Calculated properties

amorphous In58Sn42 oxide by r²SCAN+rVV10 (remark: a learned potential made the glass) => gravimetric density 6.770 g/cm^3, Young's modulus of elasticity 116 GPa, avg. CN of cations 5.77, mean bond length 2.120 Å, energy of formation from the elements -1.77 eV per atom
amorphous Si72Ta17Y11 oxynitride with 30% N by r²SCAN (remark: a learned potential made the glass) => form. energy -2.361 eV per atom
amorphous Zn48Sn39Zr13 oxide by r²SCAN with HSE06's shift (remark: a learned potential made the glass) => RI at 633 nm 2.072
melt-quenched amorphous Ta-Hf-Ti-O (cation ratio Ta:Hf:Ti = 66:17:17) by r²SCAN (remark: a learned potential made the glass) => zero-frequency dielectric constant 20.2
melt-quenched amorphous germanium-silicon-tellurium (20 at.% Ge, 49 at.% Si and 31 at.% Te) by r²SCAN+rVV10 (remark: a learned potential made the glass) => gravimetric density 4.213 g/cm^3, Young's modulus of elasticity 52.1 GPa, average coordination number 3.38, mean bond length 2.470 Å, energy of formation from the elements 0.114 eV per atom
melt-quenched amorphous Si-doped Al2O3 (24 cation % Si) by r²SCAN with HSE06's shift (remark: a learned potential made the glass) => computed optical band gap (Tauc) 5.83 eV, RI at 633 nm 1.644
melt-quenched amorphous B-Mg-Zr-Si-O (cation ratio B:Mg:Zr:Si = 47:19:18:16) by r²SCAN (remark: a learned potential made the glass) => zero-frequency dielectric constant 8.25
melt-quenched amorphous Zr22.5Sr14.3La6.5O32.4N24.4 by r²SCAN with HSE06's shift (remark: a learned potential made the glass) => computed optical band gap (Tauc) 3.09 eV, RI at 633 nm 2.311